DFT results

Q: What does optB88-vdW//rev-vdW-DF2 give for NH2 on Ru(10-15) + 1.2 chd/nm² precoverage (1.69 nm² cell, chd: 1,3-cyclohexadiene) (remark: the same calculation in rev-vdW-DF2 missed its lab check on clean surfaces; the clean surface's cell may differ in width)?
A: The adsorption energy difference from the bare surface (positive if weaker) is 0.16 eV.

Task: estimate the rev-vdW-DF2 result for N2O adsorbed on Rh(111) precovered with 1.9 (MeCp) per nm² (1.57 nm² cell) (remark: this method missed its lab check on clean surfaces; the clean surface's cell may differ in width).
Answer: adsorption energy difference from the bare surface (positive if weaker) -0.23 eV